Calculated properties

DFT (r2SCAN) predicts that CdGa₄Sb₄Se in R3m has a calculated Kane energy of the transition across the least direct gap of 6.93 eV.
hybrid DFT (HSE06) gives O₁₁Sr₄V₄ in Cmmm a calculated band gap of 0.46 eV.